ωB97M-V//PBE0-D3(BJ) predicts that the gas-phase reaction AlMeCl2(NCMe) → AlMeCl2 + MeCN (NCMe: acetonitrile) (remark: this method missed its lab check) has a reaction Gibbs energy, ΔrG, at T = 500 K and p = 1 bar of 23 kJ mol⁻¹ and a reaction Gibbs energy, ΔrG, at T = 700 K and p = 1 bar of -7 kJ mol⁻¹.

rev-vdW-DF2 predicts that an ordered monolayer of the phosphonic acid C4H11O3P (R-PO(OH)2 → RPO3H* + ½ H2, R = butyl) on bare Ru(10-10) surface (2-molecule cell, 3.49 molecules/nm²) (remark: this kind of calculation missed its lab check) has a film thickness from the topmost atom of the uncoated substrate to the topmost atom of the monolayer, ignoring hydrogen of 7.4 Å.

HSE06 + transition-state theory with r²SCAN prefactors gives O_i defect in amorphous In-Ga oxide, cation ratio In:Ga = 3:1 (site mean) (remark: a learned potential made the glass; not checked against measurements; it may sooner change its charge at most sites; a lower hop is often missed) a log10 k_hop, O-O bond passing to a different O pair via the lowest barrier, k in s⁻¹, q = 0, 100 °C of -5.9, a log10 k_hop, O-O bond passing to a different O pair via the lowest barrier, k in s⁻¹, q = 0, 250 °C of -0.4 and a log10 k_hop, O-O bond passing to a different O pair via the lowest barrier, k in s⁻¹, q = 0, 400 °C of 2.7.

r²SCAN-D4//ωB97X-D3(BJ) predicts that the product complex in the WCl5 + GeH3Cl abstraction channel of the gas-phase WCl6 + GeH3 reaction (spin-1/2 state) (remark: not checked against measurements; strong spin-orbit coupling is left out) has a ΔH_298 with respect to the isolated reactants of -177.2 kJ mol⁻¹.

harmonic transition-state theory on optB88-vdW//rev-vdW-DF2 gives SiCl2CH3* → CH3* + SiCl2* on Si-terminated Mo5Si3(110) (remark: the same calculation in rev-vdW-DF2 missed its lab check on barriers) a log10 of the rate constant of the forward reaction in s⁻¹ at 200 °C of -0.4, a log10 of the rate constant of the forward reaction in s⁻¹ at 300 °C of 1.9, a log10 of the rate constant of the forward reaction in s⁻¹ at 400 °C of 3.6 and a log10 kb (s⁻¹ per site, unit coverages) at 300 °C of 0.9.

PBEsol on HSE06 geometries gives the Rh_Hf defect in monoclinic hafnium(IV) oxide (P21/c) (charge -2, spin 1/2, about C1 symmetry, nucleus: O with 2 Hf at 1.99 to 2.09 Å and 1 Rh at 2.02 Å, 2.02 Å from the atom with the most spin) an isotropic hyperfine interaction with the oxygen-17 nucleus of -3.32 MHz, an axial component of the ¹⁷O hyperfine tensor, (A∥ − A_iso)/2 of -0.78 MHz, an e²qQ/h for ¹⁷O of -3.56 MHz and a spin density integrated over the atom's Voronoi cell of 0.001 electrons.

binary-encounter-Bethe (BEB) theory on Hartree-Fock orbitals with an ωB97M-V threshold predicts that gaseous SiH(OMe)3 (name: trimethoxysilane) (remark: not checked against measurements) has a σ_ion (total, electron impact, 12 eV) of 0.120 Å² and a σ_ion (total, electron impact, 15 eV) of 1.05 Å².

HSE06 ΔSCF on r²SCAN geometries predicts that the v_O–F_O complex in cubic scandium sesquioxide (charge -3, atom: F with 4 Sc at 2.15 to 2.53 Å and 5 O at 2.69 to 2.78 Å, part of the defect) (remark: such values missed their lab check, which had only other elements) has a F 1s core-level shift with respect to F_O in the +1 charge state of -1.58 eV.

DD-PBE0 on HSE06 geometries predicts that Mn on Si's site in Si2N2O (Cmc21) (charge 0, spin 3/2, about C1 symmetry, nucleus: Si with 1 O at 1.62 Å and 3 N at 1.71 to 1.73 Å, 3.03 Å from the atom with the most spin) (remark: the isotropic part lacks core polarization) has an isotropic part of the ²⁹Si hyperfine tensor of -5.58 MHz and a silicon-29 dipolar hyperfine coupling constant (A∥ − A_iso)/2 of -0.89 MHz.

ωB97M-V//ωB97X-D3(BJ) predicts that the gas-phase dissociation Ti(NCO)(NMe2)3⁺ → Ti(NCO)(NMe2)2⁺ + NMe2 (remark: not checked against measurements) has a fragmentation energy at 0 K of 2.42 eV.

DFT (r2SCAN) gives Mo on In's site in zinc-blende InAs (F-43m) (charge +1, 2 unpaired electrons) (remark: the host's gap nearly or wholly closes in this functional) a Mo–As stretching force constant for the 4 nearest As neighbors of 7.4 eV/Å².

r²SCAN-D4/SMD//B3LYP-D4 predicts that H3PO4-mediated Si–O bond scission in aqueous Si(OH)3-OHf(OH)3 (a molecular model of hafnium silicate) (3 extra explicit H2O, [etchant] = 1 M, associative pathway) (remark: this method missed its lab check; includes the metal's uptake of water; the metal may hold too few waters; forms with a further bridge, which can be much lower, were left out) has a relative Gibbs energy of the pre-reactive complex (25 °C, separated reactants as zero) of -77.7 kJ mol⁻¹, a Gibbs free energy of the first transition state (Si-O bond formation and H transfer) relative to the separated reactants at 25 °C of -20.5 kJ mol⁻¹, a relative Gibbs energy of intermediate 1 (adduct, 25 °C, separated reactants = 0) of -19.9 kJ mol⁻¹, a G(TS2) − G(separated reactants) for H transfer at 25 °C of -11.1 kJ mol⁻¹, a free energy of intermediate 2 (an adduct) with respect to the isolated reactants at 25 °C of -11.0 kJ mol⁻¹ and a free energy of adduct intermediate IM3 with respect to the isolated reactants at 25 °C of -14.4 kJ mol⁻¹.

HISS predicts that the v_Zr–v_O complex in ordered Hf0.5Zr0.5O2 (Pc) (O site, CN = 1 Hf + 2 Zr, ⟨d⟩ = 2.11 Å, M = 1 μB (q = -1) and 0 μB (q = -2)) (remark: one charge is never the lowest (negative U)) has an offset ΔQ of the potential energy curve minima for charge states -1 and -2 of 3.50 amu^½ Å and a ΔR_max between charge states -1 and -2 of 0.24 Å.

r²SCAN ΔSCF gives an O atom (of a hydroxyl; neighbours Zn at 1.94 Å (which has 4 O), In at 2.13 Å (3 O); H at 0.979 Å; 0.98 Å from the defect) at interstitial H (charge -1; as a hydroxyl; nearest metals Zn at 2.6 Å, In at 2.7 Å, Ga at 2.8 Å, Zn at 2.8 Å and In at 2.8 Å) in amorphous In-Ga-Zn oxide (In:Ga:Zn = 5:1:6) (remark: a learned potential made the glass; it may ionize in a larger cell; metals trap two of the electrons, and in HSE06 such forms are almost never as stable as charge +1; without the cell's charged background, about 0.2 eV higher per unit of positive charge) an O 1s BE shift vs. mean O BE of the defect-free film of 0.75 eV.

HSE06 ΔSCF gives a Zn atom (bonded to 3 O at 1.84 to 2.02 Å; 2.2 Å from the defect's centre; 7.0 Å into the amorphous In3GaZn2O8 from the other interface) at an O vacancy (charge +2; 6.8 Å into the amorphous In3GaZn2O8 from the interface) in a stack of amorphous Al2O3 on amorphous In3GaZn2O8 (remark: atoms' shifts narrowly missed their lab check; one small model of the interface; includes a wider rearrangement of the stack; an unsure alignment) a Zn 2p core-level shift with respect to the mean binding energy in the interior of a-In3GaZn2O8 without the defect of 1.56 eV.

a collision-limit estimate on PBE0-D3(BJ) with Lindemann falloff predicts that the gas-phase reaction CH2CCHNH2 → CH2CCH + NH2 (remark: not checked against measurements) has a log10 of the upper-bound first-order rate constant (s⁻¹) at 300 °C under 100 Pa of N2 of -11.6.